First-principles data

PET-OMat-S (machine-learned potential) gives Ba₂PtAs₂ (C2/m, no. 12) a cell volume per atom of 29.6 Å3/atom.
HSE03+SOC predicts that a nanosheet of NbNi₂Te₂Se (P2₁/m, no. 11) (2 layers thick) has a theoretical E_gap of 0.00 eV.